With DFT (PBEsol), we obtain for Bi at the Σ13 (431)[-111] symmetric tilt grain boundary in fcc Cu (one solute atom per 0.98 nm²) (remark: the same calculation in r2SCAN missed its lab check) a minimum segregation energy over all sites, relative to a substitutional site in bulk Cu (negative if bound) of -1.50 eV.